Computed values

1. a free-standing (010) film of 8 cation layers cut from polar orthorhombic (Pca21) Hf0.5Zr0.5O2, polar axis c, Hf and Zr in alternate planes, in-plane lattice relaxed, with areas as cut, bare: one-shot HSE06 on r2SCAN+rVV10 orbitals and geometries (remark: not checked against measurements; the k-mesh can miss a band edge) χ (bulk CBM, two-surface average) 2.70 eV
2. substrate-free HfO2 film 6 cation layers thick, cut parallel to the (010) plane of the monoclinic P21/c crystal, with 1 HCl taken up on each face per 26 Å² cell: HSE06 on r2SCAN+rVV10 geometries (remark: not checked against measurements; sensitive to the arrangement of H; the k-mesh can miss a band edge) χ (bulk CBM, two-surface average) 3.44 eV
3. freestanding ZrO2 membrane with (100) faces and 8 cation layers, derived from the tetragonal P42/nmc polymorph, indexed on a 3.6 × 3.6 × 5.2 Å cell, at +1.5% biaxial strain, bare: HSE06 on r2SCAN+rVV10 geometries (remark: not checked against measurements; it may have no barrier to the lower form; only metastable; the k-mesh can miss a band edge) χ (bulk CBM, two-surface average) 2.01 eV